crystal & space group & case & method & result \\
\hline
RbKSb2S4 & C2, #5 & point defect Sn_{Sb} (site 2 of 2), sublattice concentration 1/8 & TASK & total magnetization of the cell 1 μ_B; maximum local spin moment 0.275 μ_B \\
potassium gold bromide (KAuBr$_{6}$) & P$\bar{1}$ & neutral missing Br atom (3-fold site), supercell size: 32 atoms & mBEEF & total magnetization of the cell 1 μ_B; maximum local spin moment 0.322 μ_B \\
Na2UO4 & Pbam & Ca substituting for Na, 1 in 8 & DD-RSH-CAM & total magnetization of the cell 1 μ_B \\
Ga2SeTe2 & Cc & P substituting for Se, 1 in 6 & TM & total magnetization of the cell 1 μ_B; maximum local spin moment 0.328 μ_B \\